compound & space group & system & theory & result \\
\hline
Co₃NiSi₄ & No. 146 & -2% biaxial strain in the (0001) plane & GFN1-xTB (tight binding) & volume 11.5 Å³ per atom \\
Cd₂SSe & No. 26 & - & LDA & energy relative to the Cm order -2.342 meV/atom \\
ZnSiO₃ & No. 12 & - & PBE & computed smallest direct gap 2.746 eV \\
WVS₂Se₂ & No. 156 & - & PBEsol & density of states within about 0.4 eV of the Fermi level 0.342 states/eV per atom; spin polarisation near the Fermi level -16.51 %; largest spin moment on one atom 0.630 μB \\